First-principles data

B3LYP-D4/C-PCM with no outer waters predicts that aqueous [TiO(NO3)(OH)(H2O)3] (distorted octahedral, singlet, ligand bound by 1 O; ligand, in any protonation state: nitrate) has a bond length between Ti and the ligand O atom of 2.244 Å, a Ti–O(oxo) bond distance of 1.641 Å, a Ti–O(hydroxo) bond length of 1.853 Å, a d_min(Ti–OH2) of 2.111 Å and a length of the longest titanium–water bond of 2.419 Å.